Computed values

[LDA] Na2H4InO4I (#129) (remark: doubtful): mh* (harmonic average over directions) = 1.271 m₀
[r2SCAN] NaS (#64), applied [100]–[010] shear of +2.25% (remark: doubtful: it relaxed to a cell whose proportions differ from the given one's by over 8%): mh* (harmonic average over directions) = 1.745 m₀, strain energy = 0.806 meV/atom, τ = 0.445 GPa
[PBEsol] H8NC3Cl (#14): mh* (harmonic average over directions) = 2.885 m₀
[r2SCAN] NaFeSb2O6 (R3) (remark: not the ground state; doubtful): mh* (harmonic average over directions) = 3.174 m₀